Simulation summary

According to TM, As substituting for S in CsYbS2 [P63/mmc] (1 in 16) (remark: doubtful: it includes the strain energy of another functional's geometry) has a substitution energy E$_{sub}$ of 3.7 eV.